HSE predicts that TlPO3 (space group P21/c) has a formation enthalpy of -1.91 eV per atom.

r²SCAN gives Zr$_3$Ta$_6$PbSnC$_7$ (space group P$\bar{3}$m1) a net magnetic moment μ of 0.00 μB/atom.